V + As system (two neutral atoms in free space), lowest electronic state found, relative to the separate atoms
functional: scalar-relativistic PBE0
remark: not checked against measurements
interaction energy (2 Å apart): -1.689 eV

Al(CH3)F adsorbed on Rh(111)
functional: rev-vdW-DF2
remark: this method missed its lab check; some starts fell apart, so it may be short-lived
formation energy (against Al(s), CH4(g), HF(g) and H2(g)): -2.58 eV

fluorosilicate glass (SiOF) with 7% F (modelled as Si36F8O68), one Cl2 molecule
functional: transition-state theory on PBE0-D3(BJ) on r²SCAN+rVV10 geometries
remark: not checked against measurements; the glass is a bond-switching model; may hold only below about 10^4 Pa; uncertain by an order of magnitude or more; a real film may be far more permeable
log10 of the permeability in mol/(m s Pa) (dilute gas, 25 °C, median over 5 cells): -34.5

an O vacancy near the interface of Hf0.5Zr0.5O2/SiO2 on Si(001), 1.8 Å into the amorphous Hf0.5Zr0.5O2 from interface 3, the second interface of SiO2 with Hf0.5Zr0.5O2, at a site bonded to 1 Hf + 1 Si
functional: r²SCAN
remark: one site in one model; one charge is only metastable; not converged with the cell's size; the same calculation in HSE06 missed its lab check
transition level above valence band of Si (+1/0): -2.01 eV

a-InGaZnO4 obtained at a quenching rate of 3 K ps⁻¹, Zn atom (bonded to 4 O; 2.68 Å from the defect) at an O vacancy (charge +2; the missing O was bonded to 2 Ga and 1 Zn; nearest metals Ga at 1.9 Å, Ga at 2.0 Å, Zn at 2.7 Å, Zn at 2.8 Å and Zn at 3.2 Å)
functional: HSE06 on r²SCAN geometries
remark: such values missed their lab check; a learned potential made the glass
quadrupole coupling C_Q of ⁶⁷Zn: 30.0 MHz

gallium zinc oxide (amorphous, 1 Ga per 1 Zn), O atom (bonded to 3 Ga; 2.78 Å from the defect) at interstitial H (charge -1; as a hydroxyl; nearest metals Ga at 2.5 Å, Ga at 2.5 Å, Zn at 2.5 Å, Zn at 2.6 Å and Zn at 2.8 Å)
functional: LAK on r²SCAN geometries
remark: such values missed their lab check; a learned potential made the glass; metals trap two of the electrons, and in HSE06 such forms are almost never as stable as charge +1
quadrupole coupling C_Q of ¹⁷O: 4.97 MHz

Si(110), with one H on each top Si atom, etch step I(g) → I (on its neighbour Si), with the surface's Si-Si parted (the first reaction of I• near the Si-Si chain bond of (*Si)(*SiH)2SiI), 1.25 nm² cell
functional: r²SCAN+rVV10
remark: this method missed its lab check on barriers; a barrierless path may exist; another bond may react more easily; semilocal DFT tends to lower or remove radicals' barriers; without the halogen atom's spin-orbit coupling
transition-state energy (relative to the separated reactants): -0.27 eV

gas-phase bond fission of SnHI3 yielding SnI3 + H
functional: PBE0-D3(BJ)//ωB97X-D3(BJ)
remark: not checked against measurements
bond dissociation energy at 0 K: 2.52 eV